Calculated properties

We ran BLYP on niobium replacing titanium in TiRuSi (Pnma) (1/8 substitution) and found that its density of states within about 0.4 eV of the Fermi level is 0.620 states/eV per atom.